Calculated properties

InAu$_4$La in F-43m, no. 216, in the LaCu$_4$In lattice | r2SCAN | ⟨d$_{NN}$⟩: 2.747 Å | ⟨d$_{NN}$⟩ (Au site, 6-fold coordination): 2.603 Å
Si4GeSn3 in Cmm2, +4.5% biaxial strain in the (001) plane, other dimensions held | r2SCAN | ⟨d$_{NN}$⟩: 2.571 Å | shortest center-to-vertex distance in the Si coordination polyhedron: 2.511 Å | maximum first-shell bond length around silicon: 2.662 Å
RuLaNaH$_6$ in F-43m, no. 216, under +4.5% shear between [001] and [110] | r2SCAN | ⟨d$_{NN}$⟩: 1.890 Å | shortest center-to-vertex distance in the Na coordination polyhedron: 2.529 Å | maximum first-shell bond length around sodium: 2.641 Å
PtTa in Cmcm, no. 63, +3% (010) biaxial strain, out-of-plane dimension fixed | r2SCAN | ⟨d$_{NN}$⟩: 2.718 Å | shortest center-to-vertex distance in the Ta coordination polyhedron: 2.718 Å | maximum first-shell bond length around tantalum: 2.886 Å
ordered Zn$_{0.5}$Mg$_{0.5}$Se$_{0.25}$Te$_{0.75}$ in R3m, no. 160, in the Cd$_2$Mg$_2$SeTe$_3$ lattice | r2SCAN | ⟨d$_{NN}$⟩: 2.709 Å | ⟨d$_{NN}$⟩ (Zn site, 4-fold coordination): 2.728 Å
BaAuP in I41md, on the lattice of BaAgP | PBEsol | ⟨d$_{NN}$⟩: 2.803 Å | ⟨d$_{NN}$⟩ (Au site, 3-fold coordination): 2.550 Å
WCr2O8 in P-3m1, on the lattice of WMo2O8 | r²SCAN+rVV10 (remark: doubtful) | ⟨d$_{NN}$⟩: 1.688 Å | ⟨d$_{NN}$⟩ (Cr site, 4-fold coordination): 1.687 Å
trigonal BaSi2 in P-3m1, -2.25% biaxial strain in the (11-20) plane, other dimensions held | r2SCAN | ⟨d$_{NN}$⟩: 2.675 Å | shortest center-to-vertex distance in the Si coordination polyhedron: 2.387 Å | maximum first-shell bond length around silicon: 2.408 Å
rock-salt HfN in Fm-3m, no. 225, under +1.8% shear between [110] and [001] | r2SCAN | ⟨d$_{NN}$⟩: 2.263 Å | shortest center-to-vertex distance in the Hf coordination polyhedron: 2.263 Å | maximum first-shell bond length around hafnium: 2.263 Å
Ga$_2$Sc$_6$N in Fm-3m, no. 225, +1% (001) biaxial strain, out-of-plane dimension fixed | r2SCAN | ⟨d$_{NN}$⟩: 2.380 Å | shortest center-to-vertex distance in the Ga coordination polyhedron: 3.118 Å | maximum first-shell bond length around gallium: 3.134 Å
PbGe8Si3 in P3m1, +1.5% shear strain between [1-100] and [11-20] | r2SCAN | ⟨d$_{NN}$⟩: 2.442 Å | shortest center-to-vertex distance in the Si coordination polyhedron: 2.397 Å | maximum first-shell bond length around silicon: 2.573 Å
MgAg2GeS4 in I-4, on the lattice of MgAg2SnS4 | r2SCAN | ⟨d$_{NN}$⟩: 2.379 Å | ⟨d$_{NN}$⟩ (Ge site, 4-fold coordination): 2.257 Å
WVSe$_3$Te in P3m1, no. 156, in the TaWSe$_3$Te lattice | r²SCAN+D3(BJ) | ⟨d$_{NN}$⟩: 2.556 Å | ⟨d$_{NN}$⟩ (V site, 6-fold coordination): 2.589 Å
orthorhombic VInO$_4$, +1.5% (100) biaxial strain, out-of-plane dimension fixed | r2SCAN | ⟨d$_{NN}$⟩: 1.780 Å | shortest center-to-vertex distance in the O coordination polyhedron: 1.661 Å | maximum first-shell bond length around oxygen: 1.779 Å
ZrCr2 in Fd-3m, on the lattice of NbCr2 | r2SCAN | ⟨d$_{NN}$⟩: 2.579 Å | ⟨d$_{NN}$⟩ (Zr site, 16-fold coordination): 2.891 Å
RbNbSe3 in Cmc21, on the lattice of RbNbS3 | PBEsol | ⟨d$_{NN}$⟩: 2.640 Å | mean first-shell distance ⟨R⟩ for the Se site: 2.545 Å